{"compound": "amorphous HfO₂ surface bearing 6.7 OH groups per nm²", "system": "reaction Hf(NMe2)4 → HfC8H24N4(H)* (in which the surface's O-H bond parts, with what it took from the surface in brackets; Hf(NMe2)4 = tetrakis(dimethylamido)hafnium) at a full inhibitor layer of benzoic acid (bound by PhCOOH + OH* → C7H5O2* + H2O; 5.0 per nm²), less one molecule per cell,, A = 1.19 nm² per cell", "method": "optB88-vdW//r2SCAN+rVV10", "remark": "not checked against measurements; one patch of a glass that a learned potential made", "reaction energy from the separated reactants to the adsorbed products [eV]": -0.51}